Calculated properties

| Compound | Space group | Case | Method | Heat of formation [eV/atom] | measured |
|---|---|---|---|---|---|
| MnIr2 | Cmcm | - | r2SCAN | -0.2 | - |
| orthorhombic Sn3Pd | Cmce | - | PBEsol | -0.3 | - |
| orthorhombic W2TaB4 | Immm | - | r²SCAN+rVV10 | -0.5 | - |
| Sc4Sb2O | I4/mmm | - | r²SCAN+rVV10 | -1.6 | - |
| orthorhombic SnTi2CaO6 | Pmn21 | - | r2SCAN | -2.9 | - |
| orthorhombic Os3NbTa4 | Pmmm | - | r2SCAN | -0.4 | - |
| monoclinic CuPtHf2 | P21/m | - | r2SCAN | -0.7 | - |
| Zr2AsTe2 | R-3m | - | r²SCAN+rVV10 | -1.2 | - |
| monoclinic In2Hg3Se6 | C2 | - | HSE06 | -0.5 | - |
| monoclinic Cd16Hg15MgO32 | C2/m | - | r²SCANh | -0.9 | - |
| trigonal Sc6O | P-31m | - | r2SCAN | -0.9 | - |
| Mg5SeS4 | R-3m | - | r²SCAN+rVV10 | -1.6 | - |
| AlMo2C MAX phase | - | - | PBEsol | -0.2 | - |
| monoclinic ScSbS3 | P21/m | - | r²SCAN+D4 | -1.2 | - |
| monoclinic Hg4BaCs7Ge4Te16 | C2 | - | HSEsol | -0.7 | - |
| mackinawite (FeS) | P4/nmm | - | r²SCAN+rVV10 | -0.5 | FeS (troilite, P-62c): formation enthalpy = -101 kJ/mol |
| tetragonal Rh4SrAs2 | P42/mnm | - | r2SCAN | -0.7 | - |
| tetragonal Pt8Y | I4/mmm | - | r2SCAN | -0.4 | - |
| orthorhombic Au15Ag20Ti | Pmm2 | - | PBEsol | -0.1 | - |
| orthorhombic CuZrSi | Pnma | - | r2SCAN | -0.7 | - |
| tetragonal Pr5Si3 | I4/mcm | - | r2SCAN | -0.7 | - |
| monoclinic Nb2B5 | C2/c | - | r2SCAN | -0.6 | - |
| monoclinic Ta2Ti2C3 | C2/m | - | r2SCAN | -0.9 | - |
| tetragonal MgCa4O5 | I4 | - | r2SCAN | -3.1 | - |
| hexagonal Al3Ti7C9 | P63/mmc | no spin | r2SCAN | -0.7 | - |
| tetragonal HfPd23Sr8O32 | I-4m2 | - | r2SCAN | -1.4 | - |
| orthorhombic IrCrO4 | Cmmm | - | r2SCAN | -1.6 | - |
| Bi3InO6 | R-3 | - | r2SCAN | -1.4 | - |
| monoclinic RuCs4O4 | C2/m | - | r2SCAN | -1.4 | - |
| Ba3Si4P6 | P21/m | - | r2SCAN | -0.8 | - |
| hexagonal Mn12Th2P7 | P-6 | - | r2SCAN | -0.7 | - |
| tetragonal In4PtMg | I4/mcm | - | r²SCAN+rVV10 | -0.4 | - |